{"compound": "Zr2IrPtGaAl", "space_group": "Amm2", "method": "r2SCAN meta-GGA", "mean distance from Ir to its 11 nearest neighbours [Å]": 2.865}
{"compound": "IrRhAl6", "space_group": "C2/m", "method": "r2SCAN meta-GGA", "mean distance from Ir to its 11 nearest neighbours [Å]": 2.660, "mean distance from Rh to its 11 nearest neighbours [Å]": 2.655}